Calculated properties

Mg3 O8 P2 [#2]; r²SCAN; effective mass of holes at an angle of 6° to [10−1] 17 m₀; hole effective mass at 10° from the normal to the ac plane 34 m₀
BaSr4U3O14 [Cmce]; r²SCAN; effective hole mass parallel to b 2.4 m₀; m_h* along a 4.7 m₀; hole eff. mass (c direction) 7.0 m₀